Simulation summary

LiTiZn2 (Fm-3m) by PBEsol → mass density 5.42 g/cm3, electronic DOS g(E_F) 0.54 per eV per atom
K3CuO2 (P41212), temperature: 300 by Boltzmann equation in PET-MAD, on a structure that the potential relaxed and DFT didn't → avg. phonon linewidth/frequency (300 K, BTE, ML potential) 11.48 %
HgGe3Si4As2 (P-3m1) by G0W0 with spin-orbit coupling → calculated band gap 0.93 eV
Pt2HfO6 (Pnnm) by HSE06 → calculated band gap 2.27 eV